Calculated properties

NiGe in Pnma, MnP-type structure, axes b < a < c, in tension along [001], other stresses relaxed | r2SCAN meta-GGA | distance between the Ni-Ni neighbours that the load stretches most (at 10% tensile strain) 3.573 Å
NiSi in Pnma, MnP-type structure, axes b < a < c, in uniaxial strain normal to (001), lateral lattice held | r2SCAN meta-GGA | distance between the Ni-Ni neighbours that the load stretches most (at 0% tensile strain) 2.686 Å | distance between the Ni-Ni neighbours that the load stretches most (at 1.2% tensile strain) 2.719 Å | distance between the Ni-Ni neighbours that the load stretches most (at 3% tensile strain) 2.765 Å | distance between the Ni-Ni neighbours that the load stretches most (at 6% tensile strain) 2.852 Å | distance between the Ni-Ni neighbours that the load stretches most (at 9% tensile strain) 2.958 Å